Simulation summary

tetragonal LaSrF₄ (P4/mmm) / DFT-r2SCAN / E_form: -4.00 eV atom⁻¹
cubic Tl₂Gd₆BN (Fm3̄m) / DFT-r2SCAN / E_form: -0.65 eV atom⁻¹
tetragonal BiRbF₆ (P4₂/m) / PBE0 / E_form: -2.27 eV atom⁻¹
orthorhombic Re₅V₃B₄ (Amm2) / DFT-r2SCAN / E_form: -0.49 eV atom⁻¹